Crystal; Space group; System; Functional; Remark; Result
bare α-quartz SiO2(0001), closed by siloxane bridges; -; gain peak (mostly the N-C stretch of CH2 bonded to C and N) in the infrared difference spectrum (after less before, reacting groups only, field normal to the surface, 20 cm-1 line width) of the step Hf(NEtMe)4 → Hf(NEtMe)3* + NEtMe*, 1.4 nm² cell; r2SCAN+rVV10; "not checked against measurements; the product may have lower forms"; increase in infrared intensity per cell (equivalent single line of the same height) 22 km/mol
InGaZnO₄ with an amorphous structure; -; "O atom (bonded to 1 In, 1 Ga and 1 Zn; to 1 In, 1 Ga and 2 Zn without the defect; 2.60 Å from the defect) at an O vacancy holding two H (charge +2; as one H on metal and a hydroxyl; the missing O was bonded to 1 In, 1 Ga and 1 Zn; nearest metals Zn at 1.9 Å, Ga at 2.0 Å, In at 2.5 Å, Ga at 2.7 Å and Ga at 3.1 Å)"; r²SCAN; "not checked against measurements; a learned potential made the glass; without the cell's charged background, about 0.2 eV higher per unit of positive charge; with the core hole its sign may differ"; "O 1s binding energy shift without final-state effects, relative to the O average in the defect-free film 0.44 eV; initial-state O 1s core-level binding energy shift relative to the same atom in the defect-free structure -0.30 eV"
the gas-phase reaction Al(dmap)Cl2 → AlHCl2 + CH3N(CH3)CH2C(CH3)O; -; dmap: 1-dimethylamino-2-propoxide; ωB97M(2)//PBE0-D3(BJ); not checked against measurements; molar reaction enthalpy at 298 K 318.5 kJ/mol
amidinate species AlH₂(Me-amd) adsorbed on a (0001)-oriented ruthenium surface; -; Me-amd: N,N'-dimethylacetamidinate; rev-vdW-DF2; some starts fell apart, so it may be short-lived; "minimum bond length from adsorbed-species aluminum to surface ruthenium 2.49 Å; minimum bond length from adsorbed-species hydrogen to surface ruthenium 1.68 Å; maximum Al–N bond distance in the adsorbate 1.93 Å; maximum C–N bond distance in the adsorbate 1.44 Å; adsorbate Al–C bond length 2.35 Å; intramolecular C–C bond length of the adsorbed species 1.50 Å"
(101) boundary between rutile TiO₂ grains tilted symmetrically about [010]; -; -; r²SCAN; "may depend on the cell's size; a lower structure may exist"; "shortest O–O interatomic distance 2.54 Å; d_min(O-Ti) 1.86 Å; shortest Ti–Ti interatomic distance 2.94 Å"
an extra Re atom in amorphous TaN; -; relaxed from the largest voids, mean over sites; r²SCAN; "not checked against measurements; a learned potential made the glass; the glass settled further at some sites"; solution energy with respect to elemental bulk Re 1.37 eV
OH-terminated amorphous Al₂O₃ (7.2 OH nm⁻²); -; "C atom (in C2H4O; bonded to H, O and C, and to O of the surface) of reacted MeCHO (bonded to the surface, from which H2O came loose), coverage 0.90 per nm²"; r2SCAN+rVV10; "one small patch, and a learned potential made the glass; the surface is metastable, as it has a lower form; other products may be lower"; "bond length d(C-H) 1.10 Å; bond length d(C-O) 1.45 Å; C-C bond distance 1.51 Å; C–O bond length to the surface 1.38 Å; vertical position with respect to the top non-H surface atom prior to adsorption -0.9 Å"
diamond cubic Si; Fd-3m; B on Si's site next to interstitial Co, charge 0, spin 1, about C3v symmetry, nucleus: Si with 4 Si at 2.35 to 2.37 Å, 4.63 Å from the atom with the most spin, mean of 3 alike; PBEsol on HSE06 geometries; the isotropic part lacks core polarization; "isotropic hyperfine constant a(²⁹Si) -4.72 MHz; anisotropic HF interaction constant b for ²⁹Si (defined by A∥ = a + 2b) -1.09 MHz"
hydroxyl-covered monoclinic HfO₂(1̄11) with OH densities of 2.3 nm⁻² (terminal) and 2.3 nm⁻² (bridging); -; Si atom (bonded to H and 3 C) of intact adsorbed SiHMe3, coverage 0.76 per nm²; HSE06 ΔSCF on r2SCAN+rVV10 geometries; not checked against measurements; core-level Si 2p3/2 binding-energy shift (relative to Si bonded to H and 3 C in gaseous SiHMe3) -0.16 eV
AlMe2Cl adsorbed on θ-TaN(0001), with a full layer of NH in the places of the next N; -; coverage 1.12 per nm², intact; r2SCAN+rVV10; an idealized termination; "net atoms-in-molecules (Bader) charge on the adsorbate 0.03 e; work function shift upon adsorption 1.91 eV"
InAs (F-43m) with Cd on 3.7% of the In sites (6.6×10²⁰ cm⁻³); -; periodic array of neutral dopants, at the undoped r2SCAN+rVV10 lattice, no spin-orbit coupling; HSE06 on r2SCAN geometries; this method missed its lab check; "shift of the absorption onset to higher energy on adding as many holes to the rigid bands of the undoped host 0.414 eV; optical m* (undoped host, RBA, same hole density p) 0.457 m0; unscreened plasma energy of the undoped host in the rigid-band approximation at the same hole concentration 1.41 eV"
Co(tmeda)Cl2 adsorbed on Co(0001); -; tmeda: tetramethylethylenediamine; rev-vdW-DF2; "this method missed its lab check on binding energies; a bond is so stretched that an adsorbate may be little more than its pieces; some starts fell apart, so it may be short-lived"; "free energy of adsorption with harmonic vibrational contributions at 200 °C and 10 Pa -1.59 eV; free energy of adsorption with harmonic vibrational contributions at 300 °C and 10 Pa -1.28 eV; free energy of adsorption with harmonic vibrational contributions at 400 °C and 10 Pa -0.98 eV"
the reaction CCHCHCC* → CHCC* + CHC* on Mo(110); -; -; optB88-vdW//rev-vdW-DF2; the same calculation in rev-vdW-DF2 missed its lab check; energy barrier for the surface reaction from the adsorbed initial state 1.16 eV
isolated slab with 8 metal-atom layers built from bulk ferroelectric Pca21 Hf₀.₅Zr₀.₅O₂ in the (110) orientation; -; polar axis c, Hf and Zr in alternate planes, with 1 × (3 O replaced by 2 N) on each face per 37 Å² cell; PBEsol on r2SCAN+rVV10 geometries; not checked against measurements; "γ_surf (mean of both faces, relative to the crystal and free NH3 and H2O at 0 K) 3.37 J m-2; relative energy ΔE with the bulk m-phase (P21/c) and isolated NH₃ and H₂O at 0 K as reference states 1022.4 meV per cation; total energy of the corresponding bulk phase relative to the bulk m-phase (P21/c) 55.8 meV per cation; reaction energy per 3 O replaced by 2 N in the bare film, consuming NH₃ and releasing H₂O (negative if favorable) 4.077 eV; absolute difference in E_vac between the top and bottom surfaces 0.30 eV"